Simulation summary

[MACE-MPA-0 (machine-learned potential)] Co₆Ti₂B (Fm-3m), Ru incorporated on the Co sublattice (RuCo), sublattice concentration 1/24: substitution energy = 0.22 eV
[DFT-PBEsol] M'-YTaO4 (P2/c), Mo substituting for Ta, 1 in 4: substitution energy = 3.77 eV
[DFT-HSE06] L12 TiPt3 (Pm-3m), Au substituting for Ti, 1 in 8 (remark: doubtful): substitution energy = 3.03 eV
[GAM] AlIn₃As₂Sb₂ (C2), Zn incorporated on the Al sublattice (ZnAl), sublattice concentration 1/5: substitution energy = -0.22 eV
[PET-MAD-S 1.6 (machine-learned potential)] CuLaCaSSe₂ (Cmcm), Bi incorporated on the Ca sublattice (BiCa), sublattice concentration 1/6: substitution energy = 4.66 eV
[PET-OMat-S (machine-learned potential)] Cu2CdGeTe4 (I-42m), In substituting for Cd, 1 in 5: substitution energy = 0.34 eV
[r2SCAN+D3(BJ)-ATM] GaCd₂AgS₂Se₂ (Cm), Te incorporated on the Se sublattice (TeSe) (next to 3 Cd and 1 Ga), sublattice concentration 1/8 (remark: doubtful: it includes the strain energy of another functional's geometry): substitution energy = 0.71 eV
[r2SCAN+rVV10] CoMn₂Ge (F-43m), Nb incorporated on the Ge sublattice (NbGe), sublattice concentration 1/8: substitution energy = 0.45 eV
[SevenNet-0 (machine-learned potential)] W₃Ta₄ (R-3m), Hf incorporated on the Ta sublattice (HfTa) (next to 4 Ta and 4 W), sublattice concentration 1/16: substitution energy = 0.41 eV
[DFT-r2SCAN] Cs4Au3Ag (Pmm2), Cu substituting for Ag, 1 in 4: substitution energy = 0.60 eV
[SOGGA] Ga₂Mo₂C (P6₃/mmc), Ge incorporated on the Ga sublattice (GeGa), sublattice concentration 1/16 (remark: doubtful: it includes the strain energy of another functional's geometry): substitution energy = -0.06 eV
[r2SCAN+rVV10] GaIn₂P₂Sb (I-4m2), Cd incorporated on the In sublattice (CdIn), sublattice concentration 1/10 (remark: doubtful: it includes the strain energy of another functional's geometry): substitution energy = 0.47 eV
[DFT-HSE06] AlLa₃O₆ (Cmc2₁), P incorporated on the O sublattice (PO) (site 3 of 4), sublattice concentration 1/24: substitution energy = 6.54 eV
[r2SCAN+D3(BJ)-ATM] delta′-Ti₂N, Rh incorporated on the Ti sublattice (RhTi), sublattice concentration 1/20: substitution energy = 2.25 eV
[DFT-PBEsol] CuBa₂O₃ (Immm), Zr incorporated on the Ba sublattice (ZrBa), sublattice concentration 1/10: substitution energy = -1.79 eV
[r2SCAN+SOC] A15 V₃Sb (Pm-3n), Pb incorporated on the Sb sublattice (Pb_Sb), sublattice concentration 1/8 (remark: doubtful: it includes the strain energy of another functional's geometry): substitution energy = 1.69 eV